Computed values

the gas-phase abstraction Rh(MeCp)(chd) + NH2 → Rh(cyclo[C(CH2)CHCHCHCH])(chd) + NH3, chd: 1,3-cyclohexadiene by ωB97X-D3(BJ) → reaction entropy at 298 K and 1 bar 0.0 J/(mol K), zero-point contribution to the reaction enthalpy 3.6 kJ/mol
amorphous SiO2 surface with OSiMe3 and OH coverages of 2.1 and 2.1 nm⁻², respectively, etch step (*O)3Si(OH) + HF(g) + HF(g) → (*O)3SiF + HF(g) + H2O(g) (HF replacing OH, with a second HF as the proton's relay), initial coordination shell of the reacting Si: 4 O at 1.60, 1.61, 1.62 and 1.65 Å, scissile bond 1.62 Å, supercell area 1.45 nm² by rev-vdW-DF2//r2SCAN+rVV10 (remark: not checked against measurements; one patch of a glass that a learned potential made; one site of one small amorphous model) → co-adsorption energy of both molecules before reaction (negative if bound) -1.04 eV, reaction energy (from the separated reactants to the separated products) -0.09 eV, reaction energy (from the separated reactants to the adsorbed products, before desorption) -0.98 eV, desorption energy of both gaseous products 0.89 eV